DFT results

crystal  theory  remark  result
P-4m2 CdZnTe2(112) [zincblende (110)] on F-43m InAs(110), fit 2  HSE06  not checked against measurements  valence band offset Ev(CdZnTe2) − Ev(InAs) -0.09 eV; conduction band offset Ec(CdZnTe2) − Ec(InAs) 1.15 eV
I-42d CuGaSe2(110) on I-42d MgGeP2(110)  r2SCAN+rVV10 with HSE06 band edges  not checked against measurements  valence band offset Ev(CuGaSe2) − Ev(MgGeP2) 0.41 eV; conduction band offset Ec(CuGaSe2) − Ec(MgGeP2) -0.31 eV